Crystal & Space group & System & Functional & Nearest-neighbour distance of Cl in the bulk, charge state +3 [angstrom] & Löwdin charge of Cl in the bulk, charge state +3 [e] \\
\hline
SiC & P63mc & Cl on C's site at the Si core of the basal 30° Shockley partial, 4H polytype, Burgers vector 1/3⟨1-100⟩, line along ⟨11-20⟩, glide plane (0001), core structure: glide set, with its core atoms paired along the line, one defect per 12.3 Å of line & r2SCAN & 2.28 & 0.12 \\